Simulation summary

[DFT-r2SCAN] TiVCN (P4/mmm, No. 123), neutral antisite nitrogen on the carbon sublattice (N_C), 32-site supercell, all Δμ = 0 relative to the elemental phases: E_f = -1.5 eV
[DFT (LDA)] Ge₇Si (R3m, No. 160), neutral antisite germanium on the silicon sublattice (GeSi), in the silicon-rich limit, using a cell of 32 atoms (remark: doubtful: it includes the strain energy of another functional's geometry): E_f = -0.1 eV
[r2SCAN+D3(BJ)] GaAlNAs (P3m1), neutral As-on-Ga antisite, 36-atom cell, from the pure elements (remark: doubtful: it includes the strain energy of another functional's geometry): E_f = 1.9 eV
[PBE+D3(BJ)] NbSe₂ (P6₃/mmc, No. 194), neutral niobium vacancy (VNb), in the niobium-rich limit, using a cell of 24 atoms: E_f = 4.4 eV
[TPSS] TaNb₂N₃ (P-6m2, No. 187), neutral antisite niobium on the tantalum sublattice (NbTa), 24-site supercell, all Δμ = 0 relative to the elemental phases (remark: doubtful: it includes the strain energy of another functional's geometry): E_f = -0.1 eV
[PET-OMAD-S (machine-learned potential)] Y2C2IBr, neutral Br-on-I antisite in a sheet, 24-atom cell, from the pure elements: E_f = -0.7 eV
[DFT-PBE] PtSSe, neutral selenium vacancy (VSe) in a sheet, 36-site supercell, all Δμ = 0 relative to the elemental phases (remark: doubtful: it includes the strain energy of another functional's geometry): E_f = 1.4 eV
[DFT-PBE] Ga₂TeSe, neutral antisite selenium on the gallium sublattice (SeGa) (next to 1 Ga and 3 Se) in a sheet, 36-site supercell, all Δμ = 0 relative to the elemental phases: E_f = 2.2 eV